Calculated properties

| compound | system | theory | remark | adsorbate formation energy averaged over the layer, 17.3 nm⁻², with the chemical potential set by O₂(g) [eV] |
|---|---|---|---|---|
| O adatom overlayer on Co/Si-terminated CoSi₂(110) | slab cell with a surface area of 1.21 nm² | RPBE//rev-vdW-DF2 | not checked against measurements; the surface itself rearranges; at best metastable in rev-vdW-DF2; may be far too high, as forms that rebuild the surface were set aside | -2.90 |